HSE gives ZrTeS (space group P3m1, no. 156) (remark: without spin-orbit coupling) a calculated energy gap of 0.1 eV.